Q: What does harmonic transition-state theory on rev-vdW-DF2 give for the surface reaction CNC(CH3)NC(ads) + O(ads) → CNC(CH2)NC(ads) + OH(ads) on Ru(0001) (remark: this method missed its lab check on barriers)?
A: The log10 of the forward rate constant in s⁻¹ (200 °C, per site at unit coverages) is -2.2, the log10 of the forward rate constant in s⁻¹ (300 °C, per site at unit coverages) is 0.2, the log10 of the forward rate constant in s⁻¹ (400 °C, per site at unit coverages) is 1.9 and the log10 of the backward rate constant in s⁻¹ (300 °C, per site at unit coverages) is 8.0.

Task: estimate the GGA-PBEsol result for O at the coincidence interface of Ir(111) with N-terminated wurtzite AlN(000-1) (one solute atom per 0.77 nm², matched at 4:3 surface cells, rotated by 30°, AlN strained by 1% and 1%) (remark: not checked against measurements; an idealized interface, with no sites tried inside the AlN; a lower, rearranged form isn't counted).
Answer: segregation energy from a substitutional site in bulk Ir (negative if bound) (most stable site) -2.21 eV

Task: estimate the r2SCAN ΔSCF result for B on Ge's site in zinc-blende SiGe (space group F-43m) (an ordered alloy, charge -1, atom: Ge with 4 Si at 2.40 to 2.44 Å, 3.8 Å from the defect) (remark: such values missed their lab check; one k-point can split like atoms by about 0.3 eV).
Answer: core-level Ge 2p binding-energy shift (relative to the perfect crystal) -0.30 eV, initial-state part of the Ge 2p shift (relative to the perfect crystal) -0.29 eV and final-state (screening) part of the Ge 2p shift (relative to the perfect crystal) -0.01 eV

Task: estimate the r²SCAN result for Cl_Cu at the ISF on the (111) plane in cubic Cu (space group Fm-3m) (remark: this method missed its lab check).
Answer: change in the fault energy per 1% of sites (estimated for a dilute random solution) -10.1 mJ/m²

Task: estimate the ωB97M-V/C-PCM//B3LYP-D4 with no outer waters and a literature proton hydration energy result for the aqueous equilibrium [NiCl3(H2O)3]⁻ ⇌ [NiCl3(OH)(H2O)]²⁻ + H2O + H⁺ (remark: the same calculation in ωB97M-V/SMD missed its lab check; a species may have a lower form).
Answer: pKa at 25 °C 16.5

Task: estimate the r²SCAN result for interstitial H (charge 0; as H on metal; nearest metals Zn at 1.7 Å, Zn at 1.7 Å, Ga at 2.8 Å, Zn at 2.8 Å and Zn at 3.1 Å) in amorphous multicomponent oxide with In, Ga and Zn cations in a mole ratio of 1:3:6 (remark: not checked against measurements; a learned potential made the glass; the structure isn't a minimum in HSE06; this form is never the stable one in HSE06).
Answer: standard deviation of the whole ESR pattern from In, Ga and H hyperfine splittings 11.7 mT, standard deviation of the whole ESR pattern from In, Ga and H hyperfine splittings (without the nucleus that adds most) 1.7 mT and participation ratio of the spin (as a share of a cell of about 150 atoms) 0.065

Task: estimate the transition-state theory on r2SCAN+rVV10 result for one He atom in non-crystalline Al3O3N (bottleneck of one cell, ring = 5 Al + 1 N + 4 O, d(bottleneck center–nearest atom) = 1.67 Å in the unperturbed host, guest–host d_min = 2.00 Å for He···O) (remark: not checked against measurements; a learned potential made the glass; uncertain by an order of magnitude or more; a real film may be far more permeable).
Answer: log10 of the permeability in mol/(m s Pa) (that cell's, dilute gas, 25 °C) -43.4, log10 of the permeability in mol/(m s Pa) (that cell's, dilute gas, 200 °C) -32.3 and log10 of the permeability in mol/(m s Pa) (that cell's, dilute gas, 400 °C) -26.6

Q: What does r²SCAN give for Hf-substituted wurtzite Al0.75Sc0.25N (cation-site fraction 6.25%) with compensating cation vacancies (cation-site fraction 2.08%) ((0001) thin film under 0% biaxial strain, one quasirandom Al32Sc12Hf3N48 supercell) (remark: the same calculation in HSE06 missed its lab check)?
A: The calculated band gap (counting any defect levels) is 2.88 eV.